Simulation summary

At the GFN1-xTB (tight binding) level, wurtzite silicon carbide (starting from the wurtzite structure) shows a ΔE (vs. R3m phase) of 28.69 meV/atom.